Task: estimate the PBEsol on r2SCAN geometries result for a Be dopant on a Ru site in Ru2Al3 (I4/mmm, No. 139) (remark: not checked against measurements).
Answer: Be impurity formation energy, referenced to bulk Be and bulk Ru 1.83 eV

Q: What does PBEsol on r2SCAN geometries give for a Hf dopant on a Mo site in molybdenum mononitride (Pnma, No. 62) (remark: not checked against measurements; the perfect host can distort, which makes this less sure)?
A: The Hf impurity formation energy, referenced to bulk Hf and bulk Mo is -2.02 eV.

Q: What does r2SCAN+rVV10 on rescaled r2SCAN geometries give for the V_Ni–P complex in Ni2Al3 (P-3m1, No. 164) (P coordinated by 8 Al and 3 Ni, vacancy formation energy included, P referenced to P2 gas and removed Ni to elemental Ni) (remark: not checked against measurements)?
A: The energy of solution ΔE_sol (ZPE not included) is 0.87 eV and the energy of solution corrected for zero-point vibrations using r2SCAN frequencies is 0.88 eV.

Q: What does PBEsol on r2SCAN geometries give for an extra Ga atom in amorphous Ta75Si25 (relaxed from the largest voids, mean over sites) (remark: not checked against measurements; a learned potential made the glass)?
A: The formation energy in the Ga-rich limit (bulk Ga reference) is 0.80 eV.

Task: estimate the HSE06 on r2SCAN geometries result for an excess Ni atom in non-crystalline Ta2O5 (q = 0, ensemble mean over amorphous models, lowest-energy site in each) (remark: not checked against measurements; a learned potential made the glass).
Answer: solution energy relative to a free Ni atom -1.95 eV

Q: What does HSE06 on r2SCAN geometries give for an excess Co atom in non-crystalline In2O3 (q = +3, midgap Fermi level, mean over the most stable site in each supercell) (remark: not checked against measurements; a learned potential made the glass)?
A: The solution energy relative to a free Co atom is -7.09 eV.

Task: estimate the PBEsol on r2SCAN geometries result for a Ca dopant on a Ta site in tantalum(III) nitride (P-6m2, No. 187) (rich limits from the elemental reference phases or the onset of spontaneous vacancy formation, neglecting secondary compound phases) (remark: not checked against measurements; a structure wasn't relaxed in its final electronic state).
Answer: Ca impurity formation energy in the Ta-rich limit, referenced to bulk Ca 2.78 eV and Ca impurity formation energy in the N-rich limit, referenced to bulk Ca 0.11 eV

Task: estimate the optB86b-vdW on r2SCAN geometries result for a Rh interstitial defect in hafnium diboride (P6/mmm, No. 191) (remark: not checked against measurements; may not be converged with the cell's size; it pushes an atom of B off its site).
Answer: Rh defect formation energy (reference: elemental bulk Rh) 8.12 eV

Task: estimate the RPBE on r2SCAN geometries result for an Os dopant on a Sc site in ScAl (Pm-3m, No. 221) (rich limits from the elemental reference phases or the onset of spontaneous vacancy formation, neglecting secondary compound phases) (remark: not checked against measurements).
Answer: Os impurity formation energy in the Sc-rich limit, referenced to bulk Os 0.96 eV and Os impurity formation energy in the Al-rich limit, referenced to bulk Os 0.10 eV

Task: estimate the RPBE on r2SCAN geometries result for an Os interstitial defect in niobium subnitride (P-31m, No. 162) (remark: not checked against measurements).
Answer: Os defect formation energy (reference: elemental bulk Os) 5.10 eV

Q: What does r2SCAN+rVV10 on rescaled r2SCAN geometries give for the V_Ti–N complex in Ti2AlC (P6_3/mmc, No. 194) (N surrounded by 2 Al and 2 Ti, one Al transferred from the Al to the Ti sublattice, including the cost of creating the vacancy, relative to N in gas-phase N2 and pure elemental Ti) (remark: not checked against measurements)?
A: The energy of solution ΔE_sol (ZPE not included) is 2.90 eV and the energy of solution corrected for zero-point vibrations using r2SCAN frequencies is 2.90 eV.

Task: estimate the RPBE on rescaled r2SCAN geometries result for the V_Si–B complex in trimolybdenum silicide (Pm-3n, No. 223) (B with 12 Mo neighbors, incl. vacancy formation, μ_B from α-B, μ_Si from elemental Si) (remark: not checked against measurements).
Answer: energy of solution ΔE_sol (ZPE not included) 1.84 eV